[HSE06 ΔSCF] HfO2 on In2O3 (both amorphous), O atom (bonded to 1 H at 1.05 Å, 2 Hf at 2.15 Å and 1 In at 2.26 Å; bonded to the added H; 1.7 Å into the amorphous HfO2 from the interface) at Al on In's site with added H (charge +1; 1.0 Å into the amorphous HfO2 from the interface) in a stack (remark: atoms' shifts narrowly missed their lab check; one small model of the interface; includes this model's interface dipole): core-level shift (CLS) of O 1s from its mean binding energy inside the pristine (defect-free) amorphous In2O3 = 1.17 eV
[HSE06 ΔSCF] SiO2 on Si(111), O atom (bonded to 2 Si at 1.62 to 1.66 Å with an angle of 136°; 3.6 Å from the defect's centre; 0.5 Å into the amorphous SiO2 from the interface) at a Si dangling bond (backed by three Si, a centre of the Pb family) (charge 0; spin moment 1 μB; 1.1 Å into the Si from the interface) in a stack (remark: atoms' shifts narrowly missed their lab check; one small model of the interface; the mean of any spin-split line): core-level shift (CLS) of O 1s from its mean binding energy inside the pristine (defect-free) amorphous SiO2 = -1.09 eV